Formula; Space group; Functional; Energy of mixing from ZrMoS4 and HfMoS4 in the R3m structure [meV/atom]
Mo2ZrHfS8; #6; PBE+D3(BJ); 0.119